tetragonal LaY2Ge6 in P4_2/nmc / r²SCAN / ΔE_f: -0.7 eV per atom
Ti5CuSb3 in P63/mcm / r²SCAN / ΔE_f: -0.5 eV per atom
TmAgSn2Te4 in Cmmm / r²SCAN / ΔE_f: -0.6 eV per atom
monoclinic Ba3Pd8Ge8 in C2, NM calculation / r²SCAN / ΔE_f: -0.5 eV per atom
Li5TiN3 in Imm2 / r²SCAN / ΔE_f: -1.0 eV per atom
Bi2HgSe4 in C2/m / r2SCAN+rVV10 / ΔE_f: -0.4 eV per atom
orthorhombic ScRh2P in Pnma / GGA-PBE / ΔE_f: -1.1 eV per atom
β-Fe2O(PO4) in I41/amd / r2SCAN+U / ΔE_f: -2.1 eV per atom